Computed values

hexagonal zinc(II) selenide, -1.5% equibiaxial strain in (10-10)
functional: WC
calculated bandgap: 1.43 eV
observed: unstrained ZnSe (wurtzite, P63mc): band gap = 2.8 eV (0 K, direct)

AgInSeS (I212121)
functional: SOGGA
remark: doubtful: the gap is so narrow that the bands may be crossed or inverted
calculated bandgap: 0.10 eV